Computed values

DFT-r2SCAN predicts that ZrVCo4 (F-43m, cubic) has a mean Bader atomic volume of zirconium of 13.1 Å3, a mean Bader atomic volume of vanadium of 12.0 Å3 and a mean Bader atomic volume of cobalt of 13.3 Å3.